First-principles data

DFT (PBEsol) gives Be on Rh's site in Rh [Fm-3m] (remark: this method missed its lab check) a change in defect formation energy at -1.5% volumetric strain under hydrostatic deformation of -103 meV, a change in defect formation energy at +1.5% volumetric strain under hydrostatic deformation of 93 meV, a formation energy shift under -2% in-plane biaxial strain on (111) of -243 meV, a formation energy shift under +2% in-plane biaxial strain on (111) of 147 meV, a formation energy change ΔE_form (uniaxial stress ∥ [100], -1% strain) of -31 meV and a formation energy change ΔE_form (uniaxial stress ∥ [100], +1% strain) of 20 meV.
r2SCAN meta-GGA gives an O atom (bonded to 3 In; 3.22 Å from the defect) at interstitial H (charge -1; as a hydroxyl; nearest metals In at 2.4 Å, In at 2.5 Å, In at 2.6 Å, Ga at 2.9 Å and In at 2.9 Å) in non-crystalline In-Ga oxide of metal composition In:Ga = 3:1 (remark: such values missed their lab check; a learned potential made the glass; it may ionize in a larger cell; metals trap two of the electrons, and in HSE06 such forms are almost never as stable as charge +1) a nuclear quadrupole coupling constant C_Q of ¹⁷O of 5.01 MHz and a η_Q of 0.62.
r2SCAN+rVV10 predicts that the reaction Si-CH3 + HBr → Si-Br + CH4 of one molecule with one Si-CH3 bond in hydrogenated amorphous silicon carbonitride (a-SiCN:H, 39 at.% H, Si36N22C28H54 cell) (one representative site, d(Si–C) = 1.86 Å, attacked Si bound to 2 N + 2 C, leaving C to 3 H + 1 Si, ∠Si–C–X = 110°, 110°, 113°) (remark: the glass is a bond-switching model) has a zero-point contribution to the precursor-state energy (referenced to the gas-phase molecule and pristine glass) of 0.05 eV and a change in zero-point energy on reaction, from the free gas and the empty glass to the reacted glass and the free by-product of 0.09 eV.
PBEsol ΔSCF on HSE06 geometries gives an O atom (bonded to 1 H at 1.03 Å and 1 Si at 1.58 Å with an angle of 126°; bonded to the added H; 1.5 Å into the amorphous SiO2 from the interface at the C face (000-1) of 4H-SiC) at interstitial H (charge -1; 0.7 Å into the amorphous SiO2 from the interface at the C face (000-1) of 4H-SiC) in a stack of SiO2/4H-SiC structure (polar faces) after nitridation (remark: atoms' shifts narrowly missed their lab check; one small model of the interface; the H stays a proton, with its electrons on the stack's own atoms) an O 1s BE shift vs. the same atom without the defect of -1.69 eV, an initial-state part of the defect-induced O 1s BE shift (same atom, with vs. without the defect) of -2.18 eV and a core-hole screening contribution to the O 1s shift with respect to the same atom in the absence of the defect of 0.49 eV.
r2SCAN meta-GGA predicts that a Pt atom (bonded to 9 Pt at 2.69 to 2.92 Å and 2 Hf at 2.98 to 3.46 Å; in the electrode's outer plane) in a stack of a-HfO2 with Pt(111) top and bottom electrodes (remark: one small model of the interface; the stack has a lower, rebuilt form) has a ground-state Bader charge of Pt of -0.28 e.
r2SCAN meta-GGA predicts that Ge (Fd-3m) doped with 1.56 at.% substitutional C (6.8×10²⁰ cm⁻³) (periodic dopants in the neutral charge state, undoped r2SCAN lattice vectors, spin-orbit effects omitted, bottom of the conduction band taken at L) (remark: not checked against measurements; the doped cell is a semimetal) has a doped-to-undoped conduction band velocity ratio at the filling level for one electron per dopant, corrected for supercell band folding of 0.89, a fraction of spectral weight remaining in the unfolded conduction band at the one-electron-per-dopant filling level of 73 %, a C-projected weight of the conduction band at the E_F expected for one electron per dopant of 5.8 % and a projection of the pristine host conduction band onto the atom the dopant replaces, at the Fermi energy assuming one electron per dopant of 1.6 %.
r2SCAN meta-GGA gives Cl on O's site in amorphous In-Ga-Zn oxide (In:Ga:Zn = 1:3:6) (at an O site originally bonded to Ga at 1.83 Å, Zn at 1.94 Å, Zn at 1.94 Å, Zn at 2.40 Å, Fermi level at the conduction band minimum, against ½Cl2 and ½O2) (remark: a learned potential made the glass; not checked against measurements; one site in one model) a formation energy at charge +1 of 2.02 eV.
HSE06-D3(BJ)//r2SCAN+rVV10 predicts that the reaction Si-H* + SiMe3(NMe2) → Si-NMe2* + SiHMe3 (SiMe3(NMe2) = (dimethylamino)trimethylsilane) on Si(110), with one H on each top Si atom (1.25 nm² cell) (remark: not checked against measurements) has an E(adsorbed products) − E(separated reactants) of -0.23 eV, a reaction energy between isolated reactants and isolated products of 0.16 eV and an E_des of the gaseous product of 0.40 eV.
ωB97X-D3(BJ) gives gaseous GeF(OH)⁺ (doublet, cation of: fluoro(hydroxo)germanium) a Ge–F interatomic distance of 1.681 Å, a Ge–O interatomic distance of 1.719 Å and an angle subtended at Ge by F and O of 113 degrees.
a collision-limit estimate on ωB97M-V//PBE0-D3(BJ) gives the gas-phase reaction SnCl3(OiPr) → SnCl3 + OiPr (remark: not checked against measurements) an upper limit of log10 k∞ (k∞ in s⁻¹) at 200 °C of -14.6, an upper limit of log10 k∞ (k∞ in s⁻¹) at 300 °C of -8.6 and an upper limit of log10 k∞ (k∞ in s⁻¹) at 400 °C of -4.4.
r2SCAN meta-GGA gives a Zn atom (bonded to 4 O at 1.93 to 2.04 Å) in amorphous InGaZnO4 quenched at 270 K/ps (melt-quench model no. 2, without defects) (remark: such values missed their lab check; a learned potential made the glass) a ⁶⁷Zn NQCC (C_Q) of -21.5 MHz and a η_Q of 0.66.
RPBE//rev-vdW-DF2 gives the reaction Ru(CH2CHCHCH2)(PhEt)* → Ru(CH2CHCHCH)(PhEt)* + H* on Ru(0001) precovered with 1.3 PhEt per nm² (1.59 nm² cell, PhEt: ethylbenzene) an E_TS − E(gas-phase reactant) of 1.38 eV and a ΔE_a,app (covered − clean), with gas-phase reference states of 0.94 eV.
rev-vdW-DF2 predicts that Sn on B's site beside an adatom of H in free-standing monolayer h-BN (remark: such values missed their lab check) has a trap level E_t − E_v (0/-) of 4.04 eV and a vacuum-aligned ε(0/-1) of -1.93 eV.
ωB97M-V//ωB97X-D3(BJ) predicts that gaseous MnO (name: manganese monoxide) (remark: spin-contaminated) has a cation relaxation energy (E_relaxed − E_neutral geometry) of -0.16 eV.
r2SCAN + SOC + Boltzmann transport with a constant relaxation time gives D022 tantalum trialuminide (r2SCAN lattice parameters and atomic positions) (remark: the same calculation in r2SCAN missed its lab check on Hall coefficients for a constant mean free path; the mean Hall coefficient's sign depends on the scattering that is assumed) a weak-field ordinary Hall coefficient at 295 K with the magnetic field along the a axis of -71.1 ×10⁻¹⁰ m³/C, a low-field ordinary Hall coefficient R_H at 295 K for B ∥ c of 75.3 ×10⁻¹⁰ m³/C and an ordinary Hall coefficient R_0 in the weak-field limit at 295 K, averaged over directions (negative for electron-like carriers) of -22.3 ×10⁻¹⁰ m³/C.
HSE06 hybrid DFT gives O on C's site next to a vacancy of C in 4H-SiC [P63mc] (4H polytype, charge +1, spin 1/2, on the hexagonal site of C and the quasi-cubic site of C, about Cs symmetry, nucleus: Si with 2 C at 2.02 to 2.03 Å and 3 Si at 2.35 to 2.63 Å, 2.62 Å from the atom with the most spin) (remark: the isotropic part lacks core polarization) a Fermi-contact hyperfine coupling a for silicon-29 of 95.9 MHz and a b(²⁹Si) (A∥ = a + 2b) of -8.32 MHz.